Within r2SCAN+rVV10, the reaction Si-H + H2 → Si-H + H2 of one molecule with one Si-H bond in amorphous hydrogenated silicon nitride (SiN:H) with 20 atomic percent hydrogen (simulation cell Si44N62H26) (at one 1.49 Å bond picked for a low transition state, with the attacked Si bonded to 1 H and 3 N, and the leaving H to 1 Si, with the molecule beside it, before it reacts) (remark: the glass is a bond-switching model) is found to have a Si–H distance for the scissile bond (attacked to departing atom) of 1.49 angstrom, an internuclear distance r between the target silicon and the molecule's hydrogen atom that attacks it of 3.93 angstrom, a distance of the transferred hydrogen from the incoming molecule's attacking hydrogen of 0.75 angstrom and an internuclear distance r between the leaving and transferred H atoms of 3.63 angstrom.